Simulation summary

association complex formed by SiHCl3 and AlCl3 in the gas phase before they exchange ligands to yield SiCl4 and AlHCl2, spin multiplicity 1 | PBE0-D3(BJ)//ωB97X-D3(BJ) (remark: not checked against measurements) | H − H(separated reactants) at 298 K -38.7 kJ/mol
reactant complex of the gas-phase protolysis Pt(CH3)2(cod) + HCl → Pt(CH3)(cod)Cl + CH4, singlet; cod: 1,5-cyclooctadiene | PW6B95-D3(BJ)//ωB97X-D3(BJ) (remark: not checked against measurements) | H − H(separated reactants) at 298 K -26.6 kJ/mol
product adduct in the gas-phase ligand-exchange reaction of IrF6 with AlCl3 to give IrClF5 and AlCl2F, S = 3/2 | r2SCAN-D4//ωB97X-D3(BJ) (remark: not checked against measurements; strong spin-orbit coupling is left out) | H − H(separated reactants) at 298 K -134.1 kJ/mol
product complex of the gas-phase protolysis Pt(MeCp)(CH3)3 + HI → Pt(CH3)3I + MeCpH, singlet; MeCpH: 1-methylcyclopentadiene | PW6B95-D3(BJ)//ωB97X-D3(BJ) (remark: not checked against measurements) | H − H(separated reactants) at 298 K -53.5 kJ/mol